Calculated properties

ordered AlSb0.75As0.25 (P-43m, #215), Pd_i, an ordered alloy | HSE (remark: a lower state may be missing; a charge may not be stable; this method missed its lab check) | max. stable charge state q 1 e | minimum stable charge state 0.00 e
zinc-blende CdTe (F-43m), Bi on Cd's site | DD-RSH-CAM (remark: a further charge may be stable) | max. stable charge state q 1 e | minimum stable charge state 0.00 e